{"compound": "magnesium metagermanate (MgGeO₃)", "space_group": "P4mm", "system": "at 0.5 GPa", "method": "LDA", "effective mass of electrons [m0]": 0.24}
{"compound": "BaPbZr2O6", "space_group": "P4/mmm", "system": "+3% uniaxial strain along [110]", "method": "GGA-PBEsol", "effective mass of electrons [m0]": 0.45}
{"compound": "Li₂VNbO₆", "space_group": "P4/m", "method": "GGA-PBE", "remark": "doubtful", "effective mass of electrons [m0]": 0.48}
{"compound": "Sr₂ScTaO₆", "space_group": "P4/mmm", "system": "+3.6% shear strain between [110] and [001]", "method": "GGA-PBE", "remark": "doubtful", "effective mass of electrons [m0]": 0.45}
{"compound": "ordered Zn₀.₅Hg₀.₅Br₂", "system": "two-dimensional structure, +3.6% biaxial strain in its plane", "method": "LDA", "remark": "doubtful", "effective mass of electrons [m0]": 0.36}
{"compound": "BaPbTi₂O₆", "space_group": "Amm2", "method": "GLLB-SC", "effective mass of electrons [m0]": 0.94}
{"compound": "YScInAlO₆", "space_group": "R3", "system": "+3% uniaxial strain along [1-100]", "method": "SCAN", "effective mass of electrons [m0]": 0.46}
{"compound": "beta-strontium cyanamide", "method": "TASK", "effective mass of electrons [m0]": 0.83}
{"compound": "ScGa₂AlO₆", "space_group": "R3", "method": "LDA", "effective mass of electrons [m0]": 0.39}
{"compound": "Li6Hf2S7", "space_group": "C2/c", "method": "GGA-PBE", "effective mass of electrons [m0]": 0.87}
{"compound": "ordered SnS₁.₅Se₀.₅", "space_group": "Ima2", "system": "-1% biaxial strain in the (001) plane", "method": "GGA-PBEsol", "effective mass of electrons [m0]": 0.36}
{"compound": "rubidium bromide (RbBr)", "space_group": "Fm3̄m", "system": "on the lattice of KBr", "method": "GLLB-SC", "effective mass of electrons [m0]": 0.40}